Calculated properties

## amorphous In-Ga-Zn oxide (In:Ga:Zn = 3:1:1), nearest metal to an H on metal at an O vacancy holding one H (charge -1; with two electrons trapped on metals)
LAK ΔSCF on r2SCAN geometries results
remark: not checked against measurements; a learned potential made the glass; without the cell's charged background, about 0.2 eV higher per unit of positive charge; most sites may ionize in a larger cell; some sites include a lasting rearrangement of the glass; most sites are probably less stable than at charge +1
relative In 3d binding energy (In mean in the defect-free film set to zero), mean across the 4 sites with 4 O + 1 H coordination: -0.06 eV
relative In 3d binding energy (In mean in the defect-free film set to zero), mean across the 6 sites with 5 O + 1 H coordination: 0.00 eV

## amorphous Al₂O₃ film on amorphous In₃GaZn₂O₈, In atom (bonded to 5 O at 2.00 to 2.36 Å; 2.2 Å from the defect's centre; 0.2 Å into the amorphous Al2O3 from the interface) at an O vacancy (charge +2; 1.1 Å into the amorphous In3GaZn2O8 from the interface) in a stack
r2SCAN ΔSCF on HSE06 geometries results
remark: atoms' shifts narrowly missed their lab check; one small model of the interface; includes a wider rearrangement of the stack
In 3d binding energy shift with respect to the same atom without the defect: 0.80 eV

## amorphous In-Ga-Zn oxide (In:Ga:Zn = 10:1:1), In atom (neighbours O at 2.08, 2.10, 2.17, 2.18, 2.26 and 2.27 Å; nearest metal Zn at 3.01 Å; 2.6 Å from the defect) at interstitial H (charge +1; as a hydroxyl; nearest metals In at 2.6 Å, In at 2.6 Å, Zn at 2.7 Å, In at 2.8 Å and In at 3.3 Å)
HSE06 ΔSCF on r2SCAN geometries results
remark: not checked against measurements; a learned potential made the glass; without the cell's charged background, about 0.2 eV higher per unit of positive charge
core-electron binding energy shift ΔCEBE of In 3d from the In mean in the defect-free film: -0.26 eV

## amorphous HfO₂ film on amorphous InGaZn₄O₇, In atom (bonded to 6 O at 2.12 to 2.25 Å; 4.1 Å from the defect's centre; 4.1 Å into the amorphous InGaZn4O7 from the interface) at a Zn vacancy with added H (charge -1; 1.4 Å into the amorphous InGaZn4O7 from the interface) in a stack
r2SCAN ΔSCF on HSE06 geometries results
remark: atoms' shifts narrowly missed their lab check; one small model of the interface; includes a wider rearrangement of the stack; the passivant doesn't stay bonded at the defect
In 3d binding energy shift with respect to the same atom without the defect: -0.58 eV

## amorphous In-Ga-O with In:Ga = 2:1, In atom (neighbours O at 2.09, 2.16, 2.16, 2.30 and 2.33 Å; H at 1.80 Å; nearest metal Ga at 3.06 Å; 1.8 Å from the defect) at an O vacancy holding one H (charge -1; as H on metal; the missing O was bonded to 2 In and 2 Ga; nearest metals In at 1.9 Å, Ga at 2.1 Å, In at 2.2 Å, Ga at 2.3 Å and Ga at 3.4 Å)
HSE06 ΔSCF on r2SCAN geometries results
remark: not checked against measurements; a learned potential made the glass; it may ionize in a larger cell; metals trap two of the electrons, and in HSE06 such forms are almost never as stable as charge +1; includes a lasting rearrangement of the glass; without the cell's charged background, about 0.2 eV higher per unit of positive charge
core-electron binding energy shift ΔCEBE of In 3d from the In mean in the defect-free film: -0.51 eV

## amorphous In-Ga oxide (In:Ga = 1:2), In atom (with a share of the trapped electrons; neighbours O at 2.09, 2.22, 2.28 and 2.32 Å; nearest metal In at 2.69 Å; 5.01 Å from the defect) at interstitial H (charge -1; as a hydroxyl; nearest metals Ga at 2.4 Å, Ga at 2.6 Å, In at 2.7 Å, Ga at 2.9 Å and In at 2.9 Å)
LAK ΔSCF on r2SCAN geometries results
remark: not checked against measurements; a learned potential made the glass; metals trap two of the electrons, and in HSE06 such forms are almost never as stable as charge +1; includes a lasting rearrangement of the glass; without the cell's charged background, about 0.2 eV higher per unit of positive charge
core-electron binding energy shift ΔCEBE of In 3d from the In mean in the defect-free film: -0.33 eV

## beta-Ga₂O₃, substitutional beryllium impurity at the gallium site complexed with a substitutional indium impurity at the gallium site (Be(Ga)–In(Ga)), charge -1, on the Ga site with 4 O at 1.84 to 1.87 Å and the Ga site with 6 O at 1.94 to 2.07 Å, atom: In with 6 O at 2.08 to 2.27 Å, part of the defect
r2SCAN ΔSCF results
remark: such values missed their lab check, which had only other elements
In 3d binding energy minus that of indium substituting for gallium in charge state 0: -0.36 eV
initial-state In 3d binding-energy shift with respect to the In_Ga defect with charge 0: -0.36 eV
final-state relaxation contribution to the In 3d BE shift (reference: In on the Ga sublattice at charge 0): 0.00 eV

## amorphous In-Ga-Zn oxide (In:Ga:Zn = 5:1:6), In atom (with a share of the trapped electrons; neighbours O at 2.17, 2.17, 2.18 and 2.48 Å; nearest metal Zn at 2.59 Å; 2.36 Å from the defect) at an O vacancy holding one H (charge -1; as H on metal; the missing O was bonded to 2 In and 2 Zn; nearest metals Zn at 2.0 Å, In at 2.0 Å, Zn at 2.2 Å, In at 2.4 Å and Zn at 3.1 Å)
LAK ΔSCF on r2SCAN geometries results
remark: not checked against measurements; a learned potential made the glass; it may ionize in a larger cell; metals trap two of the electrons, and in HSE06 such forms are almost never as stable as charge +1; without the cell's charged background, about 0.2 eV higher per unit of positive charge
core-electron binding energy shift ΔCEBE of In 3d from the In mean in the defect-free film: -0.60 eV